{"formula": "intermetallic RhCoPt2", "sg": "C2/m", "case": "(010) surface plane, d_slab = 6.7 Å", "xc": "GGA-PBEsol", "E_surf [J m⁻²]": 2.42}
{"formula": "α-Fe", "case": "(111) surface plane, d_slab = 5.6 Å", "lab value": "Fe (Im-3m): mean surface energy = 2.1 J/m² (generally measured just below the melting point)", "xc": "RPBE", "remark": "doubtful: it includes the strain energy of another functional's geometry", "E_surf [J m⁻²]": 2.57}
{"formula": "lead tin selenide (Pb4SnSe5)", "sg": "R-3m", "case": "(010) surface plane, d_slab = 6.4 Å", "xc": "SevenNet-l3i5 (machine-learned potential)", "E_surf [J m⁻²]": 0.42}
{"formula": "zirconium niobium nitride (ZrNbN2)", "sg": "P-6m2", "case": "(11-20) surface plane, d_slab = 7.6 Å", "xc": "GGA-PBEsol", "E_surf [J m⁻²]": 2.72}
{"formula": "CdPb4STe4", "sg": "R3m", "case": "(11-20) surface plane, d_slab = 8.8 Å", "xc": "PET-OMat-S (machine-learned potential)", "E_surf [J m⁻²]": 0.13}
{"formula": "WSiC2", "sg": "R3m", "case": "(11-20) surface plane, d_slab = 6.2 Å", "xc": "GGA-PBE", "E_surf [J m⁻²]": 1.93}
{"formula": "intermetallic YAgPb", "sg": "P-62m", "case": "(10-10) surface plane, d_slab = 6.5 Å", "xc": "PET-OMat-S (machine-learned potential)", "E_surf [J m⁻²]": 1.02}
{"formula": "hexagonal FeTe", "sg": "P63/mmc", "case": "(11-20) surface, 4.0 Å film", "xc": "SevenNet-l3i5 (machine-learned potential)", "E_surf [J m⁻²]": 0.35}
{"formula": "tungsten molybdenum nitride (WMoN)", "sg": "I-4m2", "case": "(100) surface plane, d_slab = 4.2 Å", "xc": "r²SCAN", "E_surf [J m⁻²]": 1.96}
{"formula": "CuPt-ordered Ga2AsSb", "case": "(11-20) surface plane, d_slab = 6.3 Å", "xc": "GGA-PBE", "remark": "doubtful: it includes the strain energy of another functional's geometry", "E_surf [J m⁻²]": 0.46}
{"formula": "CaC2-type LaC2", "case": "(110) surface plane, d_slab = 8.4 Å", "xc": "PET-OMAD-S (machine-learned potential)", "E_surf [J m⁻²]": 0.37}
{"formula": "ReSTe", "sg": "F-43m", "case": "(001) surface plane, d_slab = 5.1 Å", "xc": "r²SCAN", "remark": "doubtful: it includes the strain energy of another functional's geometry", "E_surf [J m⁻²]": 0.59}